* karelianite (V2O3), (11-20) plane strained biaxially by -2%: PBEsol lowest zone-centre optic mode frequency (negative when imaginary) 214.7 cm⁻¹
* Mg6Se2TeS3 (#1): PBEsol lowest zone-centre optic mode frequency (negative when imaginary) 54.78 cm⁻¹, average electronic part of the relative permittivity 4.687, static refractive index n(0) averaged over directions 2.165
* NbTa2N3 (#190): PBEsol lowest zone-centre optic mode frequency (negative when imaginary) 151.6 cm⁻¹
* AlGa3In4Sb8 (#115): PET-OMat-S (machine-learned potential) lowest zone-centre optic mode frequency (negative when imaginary) 26.70 cm⁻¹, average lattice thermal conductivity at 300 K 8.817 W/(m·K), lattice contribution to the thermal conductivity normal to the c axis at 300 K 9.716 W/(m·K), lattice thermal conductivity κ_L along c at 300 K 7.019 W/(m·K), direction-averaged lattice contribution to the thermal conductivity at 300 K with every element isotopically pure 8.877 W/(m·K)
* CdCl2 (#156): HSE06+D3(BJ) lowest zone-centre optic mode frequency (negative when imaginary) 21.44 cm⁻¹
* SrCO3 (#160), uniaxial strain ε = +2% along [1-100]: BEEF-vdW lowest zone-centre optic mode frequency (negative when imaginary) 54.97 cm⁻¹
* magnetite (Fe3O4), uniaxial strain ε = +3% along [001]: PBEsol (remark: doubtful) lowest zone-centre optic mode frequency (negative when imaginary) 165.0 cm⁻¹
* Ti4PbO9 (#5): HSE06 lowest zone-centre optic mode frequency (negative when imaginary) 29.39 cm⁻¹
* AlTl2H5 (#123): HSE06 lowest zone-centre optic mode frequency (negative when imaginary) -113.0 cm⁻¹
* Ga2ZnZr (#123): SevenNet-l3i5 (machine-learned potential) lowest zone-centre optic mode frequency (negative when imaginary) 97.63 cm⁻¹
* GaInTe2 (#140), -1.5% strain along [100], no Poisson relaxation: PBEsol lowest zone-centre optic mode frequency (negative when imaginary) -45.57 cm⁻¹
* Al6CuAg (#225): PBEsol lowest zone-centre optic mode frequency (negative when imaginary) 68.48 cm⁻¹, e-ph coupling constant 0.556, electronic MFP λ_e (T = 300 K) 10.27 nm